DFT-PBEsol run on Sc6Ru4FeCo (P4/mmm), +3% [100] uniaxial strain finished: lattice parameter c = 18.68 Å, mass density = 6.919 g/cm^3, mean nearest-neighbour (NN) spacing = 2.725 Å, shortest Ru nearest-neighbour distance = 2.709 Å, largest Ru–ligand distance in the first coordination shell = 3.243 Å, mean strain normal to the load axis = -0.814 %